First-principles data

a-HfO$_2$-MgO (molar ratio 53:47) | r²SCAN with HSE06's shift (remark: a learned potential made the glass) | calculated Tauc gap 5.53 eV | refractive index at 633 nm 1.943
a-Al$_2$O$_3$-HfO$_2$-ZrO$_2$-SiO$_2$ (molar ratio 22.7:31.9:25.8:19.6) | r²SCAN with HSE06's shift (remark: a learned potential made the glass) | calculated Tauc gap 5.56 eV | refractive index at 633 nm 1.885
a-ZnO-SnO$_2$-WO$_3$ (molar ratio 56:24:20) | r²SCAN with HSE06's shift (remark: a learned potential made the glass) | calculated Tauc gap 3.52 eV | refractive index at 633 nm 2.000
a-Se$_{44}$Ge$_{25}$Sb$_{17}$As$_{14}$ | r²SCAN with HSE06's shift (remark: a learned potential made the glass; this method failed a lab check: Tauc gap, between like materials) | calculated Tauc gap 0.810 eV
a-TiO$_2$-Nb$_2$O$_5$-Ta$_2$O$_5$ (molar ratio 63.9:29.9:6.1) | r²SCAN with HSE06's shift (remark: a learned potential made the glass) | calculated Tauc gap 4.04 eV | refractive index at 633 nm 2.336
amorphous MgO/Al$_2$O$_3$-doped SiO$_2$ (10.4 mol% MgO and 3.6 mol% Al$_2$O$_3$) | r²SCAN with HSE06's shift (remark: a learned potential made the glass) | calculated Tauc gap 6.95 eV | refractive index at 633 nm 1.473
amorphous Sb33In19Te48 | r²SCAN with HSE06's shift (remark: a learned potential made the glass; this method failed a lab check: Tauc gap, between like materials) | calculated Tauc gap 0.510 eV
a-Se$_{61}$As$_{22}$Ge$_{17}$ | r²SCAN with HSE06's shift (remark: a learned potential made the glass; this method failed a lab check: Tauc gap, between like materials) | calculated Tauc gap 1.57 eV
amorphous Ta92Ge8 oxide | r²SCAN with HSE06's shift (remark: a learned potential made the glass) | calculated Tauc gap 4.66 eV | refractive index at 633 nm 2.086
a-Ta$_2$O$_5$-TiO$_2$-Nb$_2$O$_5$-TeO$_2$ (molar ratio 36.9:29.8:5:28.4) | r²SCAN with HSE06's shift (remark: a learned potential made the glass) | calculated Tauc gap 4.10 eV | refractive index at 633 nm 2.205
a-La$_2$O$_3$-Al$_2$O$_3$ (48 mol% Al$_2$O$_3$, balance La$_2$O$_3$) | r²SCAN with HSE06's shift (remark: a learned potential made the glass) | calculated Tauc gap 5.68 eV | refractive index at 633 nm 1.901
amorphous Al75Sc25 oxynitride with 8% N | r²SCAN with HSE06's shift (remark: a learned potential made the glass) | calculated Tauc gap 5.37 eV | refractive index at 633 nm 1.824
amorphous Hf54Y46 oxynitride with 17% N | r²SCAN with HSE06's shift (remark: a learned potential made the glass) | calculated Tauc gap 3.98 eV | refractive index at 633 nm 2.162
a-GeO$_2$ | r²SCAN with HSE06's shift (remark: a learned potential made the glass) | calculated Tauc gap 4.97 eV | refractive index at 633 nm 1.622
a-Al$_{0.43}$Ba$_{0.32}$Si$_{0.25}$O$_{1.14}$N$_{0.22}$ | r²SCAN with HSE06's shift (remark: a learned potential made the glass) | calculated Tauc gap 4.45 eV | refractive index at 633 nm 1.747
a-HfO$_2$-ZrO$_2$-SiO$_2$ (21 mol% ZrO$_2$ and 7 mol% SiO$_2$, balance HfO$_2$) | r²SCAN with HSE06's shift (remark: a learned potential made the glass) | calculated Tauc gap 5.33 eV | refractive index at 633 nm 2.077